Computed values

With harmonic transition-state theory on rev-vdW-DF2, we obtain for breakdown of Mo(PF2)2(PF3)3 already adsorbed on molybdenum (110) into Mo(PF2)(PF3)3* and PF2* (remark: this method missed its lab check on barriers; a bond is so stretched that an adsorbate may be little more than its pieces; the path may not begin at the reactant's pose) a log₁₀ of the forward rate constant kf (s⁻¹) at 200 °C of 9.4, a log₁₀ of the forward rate constant kf (s⁻¹) at 300 °C of 10.0 and a log₁₀ of the forward rate constant kf (s⁻¹) at 400 °C of 10.5.
Calculations on the elementary step Al(C2H5)Cl* → Al(C2H5)* + Cl* at the Al/Ir-terminated (110) surface of IrAl with harmonic transition-state theory on rev-vdW-DF2 (remark: this method missed its lab check on barriers) yield a log₁₀ of the forward rate constant kf (s⁻¹) at 200 °C of 10.6, a log₁₀ of the forward rate constant kf (s⁻¹) at 300 °C of 11.0, a log₁₀ of the forward rate constant kf (s⁻¹) at 400 °C of 11.3 and a 300 °C reverse rate constant per site at unit coverages, log10(k/s⁻¹) of 11.7.
Calculations on splitting of CH3C(CH3)CH3* into CH3CCH3* + CH3* on the mixed nitrogen/titanium-terminated TiN(100) surface with harmonic transition-state theory on rev-vdW-DF2 (remark: this method missed its lab check on barriers) yield a log₁₀ of the forward rate constant kf (s⁻¹) at 200 °C of -7.8, a log₁₀ of the forward rate constant kf (s⁻¹) at 300 °C of -4.1, a log₁₀ of the forward rate constant kf (s⁻¹) at 400 °C of -1.4 and a 300 °C reverse rate constant per site at unit coverages, log10(k/s⁻¹) of 6.1.
With harmonic transition-state theory on optB88-vdW//rev-vdW-DF2, we obtain for the reaction Ru(Me-amd)* → Ru(CH3NC(CH3)NCH2)* + H* on Al-terminated RuAl(100) (Me-amd: N,N'-dimethylacetamidinate) (remark: the same calculation in rev-vdW-DF2 missed its lab check on barriers; the barrier may be too low, as DFT didn't follow the whole path) a log₁₀ of the forward rate constant kf (s⁻¹) at 200 °C of 3.8, a log₁₀ of the forward rate constant kf (s⁻¹) at 300 °C of 5.5, a log₁₀ of the forward rate constant kf (s⁻¹) at 400 °C of 6.6 and a 300 °C reverse rate constant per site at unit coverages, log10(k/s⁻¹) of 0.0.
Calculations on the reaction Hf(N(CH3)2)2N* → Hf(N(CH3)2)N* + N(CH3)2* on Hf/N-terminated HfN(100) with harmonic transition-state theory on RPBE//rev-vdW-DF2 (remark: the saddle has no imaginary mode on a rigid slab; the program warned about an electronic state) yield a log₁₀ of the forward rate constant kf (s⁻¹) at 200 °C of -1.8, a log₁₀ of the forward rate constant kf (s⁻¹) at 300 °C of 0.8 and a log₁₀ of the forward rate constant kf (s⁻¹) at 400 °C of 2.6.
Calculations on breakdown of CH3CO already adsorbed on tungsten (110) into CH3* and CO* with harmonic transition-state theory on RPBE//rev-vdW-DF2 yield a log₁₀ of the forward rate constant kf (s⁻¹) at 200 °C of -1.8, a log₁₀ of the forward rate constant kf (s⁻¹) at 300 °C of 0.9, a log₁₀ of the forward rate constant kf (s⁻¹) at 400 °C of 2.8 and a 300 °C reverse rate constant per site at unit coverages, log10(k/s⁻¹) of 0.0.
With harmonic transition-state theory on RPBE//rev-vdW-DF2, we obtain for CH3CH2C(O)CHCCC* dissociation to CH3CHC(O)CHCCC* + H* at the (211) surface of iridium a log₁₀ of the forward rate constant kf (s⁻¹) at 200 °C of 0.7, a log₁₀ of the forward rate constant kf (s⁻¹) at 300 °C of 2.7, a log₁₀ of the forward rate constant kf (s⁻¹) at 400 °C of 4.2 and a 300 °C reverse rate constant per site at unit coverages, log10(k/s⁻¹) of 2.6.
With harmonic transition-state theory on optB88-vdW//rev-vdW-DF2, we obtain for C2H5* dissociation to CH3CH* + H* at the (0001) surface of ruthenium (remark: the same calculation in rev-vdW-DF2 missed its lab check on barriers) a log₁₀ of the forward rate constant kf (s⁻¹) at 200 °C of 11.0, a log₁₀ of the forward rate constant kf (s⁻¹) at 300 °C of 11.4, a log₁₀ of the forward rate constant kf (s⁻¹) at 400 °C of 11.6 and a 300 °C reverse rate constant per site at unit coverages, log10(k/s⁻¹) of 6.8.
With harmonic transition-state theory on rev-vdW-DF2, we obtain for the reaction TiF4* + SiH3* → TiF3* + SiH3F* on Si-terminated C49-TiSi2(021) (axes a < c < b) (remark: this method missed its lab check on barriers; only an estimate, as no saddle converged; further bonds break past the saddle) a log10(kf/s⁻¹) at 200 °C, per site at unit coverages of 5.3, a log10(kf/s⁻¹) at 300 °C, per site at unit coverages of 6.3 and a log10(kf/s⁻¹) at 400 °C, per site at unit coverages of 7.0.
Calculations on the reaction SiCl3* → SiCl2* + Cl* on Co/Si-terminated CoSi2(110) with harmonic transition-state theory on rev-vdW-DF2 (remark: this method missed its lab check on barriers) yield a log₁₀ of the forward rate constant kf (s⁻¹) at 200 °C of 10.9, a log₁₀ of the forward rate constant kf (s⁻¹) at 300 °C of 11.2, a log₁₀ of the forward rate constant kf (s⁻¹) at 400 °C of 11.4 and a 300 °C reverse rate constant per site at unit coverages, log10(k/s⁻¹) of 11.0.
Calculations on the surface step H2* + O* → OH* + H* over Si-terminated MoSi2(112) (tetragonal phase) with harmonic transition-state theory on optB88-vdW//rev-vdW-DF2 (remark: the same calculation in rev-vdW-DF2 missed its lab check on barriers; the surface itself rearranges) yield a log10(kf/s⁻¹) at 200 °C, per site at unit coverages of 0.9, a log10(kf/s⁻¹) at 300 °C, per site at unit coverages of 2.4, a log10(kf/s⁻¹) at 400 °C, per site at unit coverages of 3.4 and a 300 °C reverse rate constant per site at unit coverages, log10(k/s⁻¹) of -1.5.
Calculations on the reaction MoN* → Mo* + N* on Mo/N-terminated β-Mo2N(001) with harmonic transition-state theory on r2SCAN+rVV10//rev-vdW-DF2 (remark: the same calculation in rev-vdW-DF2 missed its lab check on barriers; the saddle has no imaginary mode on a rigid slab; the barrier may be too low, as DFT didn't follow the whole path) yield a log₁₀ of the forward rate constant kf (s⁻¹) at 200 °C of 1.8, a log₁₀ of the forward rate constant kf (s⁻¹) at 300 °C of 3.7, a log₁₀ of the forward rate constant kf (s⁻¹) at 400 °C of 5.0 and a 300 °C reverse rate constant per site at unit coverages, log10(k/s⁻¹) of 6.5.
Calculations on the reaction AlCpI* → Al(Cp)* + I* on Al/Sc-terminated Al3Sc(111) with harmonic transition-state theory on rev-vdW-DF2 (remark: this method missed its lab check on barriers) yield a log₁₀ of the forward rate constant kf (s⁻¹) at 200 °C of 11.6, a log₁₀ of the forward rate constant kf (s⁻¹) at 300 °C of 11.7, a log₁₀ of the forward rate constant kf (s⁻¹) at 400 °C of 11.8 and a 300 °C reverse rate constant per site at unit coverages, log10(k/s⁻¹) of 10.2.
With harmonic transition-state theory on rev-vdW-DF2, we obtain for the reaction Al(N(CH3)2)(Cp)* → Al(Cp)* + N(CH3)2* on Al-terminated γ-TiAl(110) (remark: this method missed its lab check on barriers) a log₁₀ of the forward rate constant kf (s⁻¹) at 200 °C of 3.7, a log₁₀ of the forward rate constant kf (s⁻¹) at 300 °C of 5.4, a log₁₀ of the forward rate constant kf (s⁻¹) at 400 °C of 6.6 and a 300 °C reverse rate constant per site at unit coverages, log10(k/s⁻¹) of 7.5.
Calculations on the reaction Ni(acac)2* → Ni(CH3C(O)CC(CH3)O)(acac)* + H* on Al/Ni-terminated NiAl(110) (acac: acetylacetonate) with harmonic transition-state theory on rev-vdW-DF2 (remark: this method missed its lab check on barriers; a much lower path may exist) yield a log₁₀ of the forward rate constant kf (s⁻¹) at 200 °C of -6.4, a log₁₀ of the forward rate constant kf (s⁻¹) at 300 °C of -3.3, a log₁₀ of the forward rate constant kf (s⁻¹) at 400 °C of -1.2, a 300 °C reverse rate constant per site at unit coverages, log10(k/s⁻¹) of -11.2 and a log10 of the reaction probability per gas-surface collision at 300 °C of -5.7.
Calculations on the reaction Co(iPr-amd)2* → Co(CH3CH(CH2)NC(CH3)NCH(CH3)CH3)(iPr-amd)* + H* on Co/Si-terminated CoSi(100) (iPr-amd: N,N'-diisopropylacetamidinate) with harmonic transition-state theory on rev-vdW-DF2 (remark: this method missed its lab check on barriers; close to its periodic image, so may depend on the cell's size; the barrier may be too low, as DFT didn't follow the whole path) yield a log₁₀ of the forward rate constant kf (s⁻¹) at 200 °C of 7.7, a log₁₀ of the forward rate constant kf (s⁻¹) at 300 °C of 8.5 and a log₁₀ of the forward rate constant kf (s⁻¹) at 400 °C of 9.0.